Calculated properties

According to DFT-PBEsol, AgCuBa$_{2}$Ge$_{6}$ (Amm2) has an E$_{f}$ of -0.42 eV atom⁻¹. According to DFT-r2SCAN, Ga$_{3}$PO$_{7}$ (R3m) has a total (electronic + ionic) dielectric constant of 8.8. According to DFT-r2SCAN, GaScN$_{2}$ (P4/nmm) has an E$_{f}$ of -1.18 eV atom⁻¹. At the SCAN level, AlAuHf (P$\bar{6}$m2) shows an average DOS within approximately ±0.2 eV of the Fermi level of 0.464 states/eV per atom and a mean Fermi velocity ⟨v$_{F}$⟩ of 5.334 10⁵ m/s. According to DFT-PBEsol, GaMg$_{2}$ (P6$_{3}$/mmc) has an E$_{f}$ of -0.06 eV atom⁻¹. Experimentally, GaMg2 (P-62c) has a formation enthalpy of -27.2 kJ/mol (derived from measured fusion and liquid mixing enthalpies, fusion and mixing calorimetry). According to DFT-r2SCAN, PdTa$_{2}$ (P4/nmm) (P = 2 GPa) has an a-axis length of 3.278 angstrom, a lattice constant c of 9.357 angstrom, a density ρ of 15.47 g/cm3, an average nearest-neighbor distance of 2.742 angstrom and an average Ta-site bond length (8 nearest neighbors) of 2.814 angstrom. At the DFT (LDA) level, Bi$_{4}$As$_{2}$S$_{3}$ (P$\bar{3}$m1) shows a VRH shear modulus G of 34.08 GPa, an E$_{Hill}$ of 83.69 GPa, an elastic tensor component C$_{11}$ of 117.9 GPa, an elastic tensor component C$_{12}$ of 31.46 GPa and an elastic tensor component C$_{13}$ of 32.24 GPa. At the PET-OMAD-S (machine-learned potential) level, AuCaAs (P6$_{3}$mc) (remark: without LO-TO splitting) shows an ω$_{max}$(Γ) of 221 1/cm. At the DFT-HSE06 level, Cd$_{2}$Pd (P$\bar{3}$m1) shows a V/N of 19.1 Å³/atom. At the PET-MAD-S 1.6+D3(BJ) (machine-learned potential) level, Cu$_{2}$Cd$_{2}$Ca$_{3}$As$_{4}$ (P$\bar{3}$m1) (-0.75% isotropic strain within the (11$\bar{2}$0) plane) shows a V/N of 20.9 Å³/atom. According to MACE-MPA-0 (machine-learned potential), NiSc$_{2}$Mg$_{2}$ (I4/mmm) has a VRH shear modulus G of 30.05 GPa, an E$_{Hill}$ of 76.40 GPa, an elastic tensor component C$_{11}$ of 106.2 GPa, an elastic tensor component C$_{12}$ of 29.09 GPa, an elastic tensor component C$_{13}$ of 40.86 GPa and an elastic tensor component C$_{33}$ of 71.82 GPa. At the r2SCAN+D3(BJ) level, HgMg$_{3}$Te$_{4}$ (P$\bar{4}$3m) (uniaxially strained by -1.5% along [001]) shows a V/N of 33.4 Å³/atom.